Simulation summary

hybrid DFT (HSE06) run on Ge3BF9 (#14) finished: calculated min. direct gap = 6.39 eV, calculated band-gap energy (incl. SOC) = 6.34 eV